Computed values

| compound | space group | system | theory | remark | highest zone-center phonon [cm⁻¹] |
|---|---|---|---|---|---|
| HfZrN2O | I4mm | - | DFT-LDA | without LO-TO splitting | 814 |
| rhombohedral Na1 Sb1 Se2 | R-3m | +1.5% biaxial strain in the (11-20) plane | DFT (PBEsol) | without LO-TO splitting | 187 |
| tetragonal Bi1 O2 Y2 | I4/mmm | - | SevenNet-0 (machine-learned potential) | without LO-TO splitting | 425 |
| monoclinic Ca1 Cd1 O8 Sn3 | Cm | - | DFT (PBEsol) | without LO-TO splitting | 617 |